Calculated properties

According to r2SCAN meta-GGA, Au3Zn8 (C2/m) has a shortest Zn–Zn bond length of 2.70 Å and a NN Au–Zn separation of 2.71 Å.
According to r2SCAN+rVV10, TlAmS2 (R-3m) has a NN Am–S separation of 2.79 Å and a NN Tl–S separation of 3.22 Å.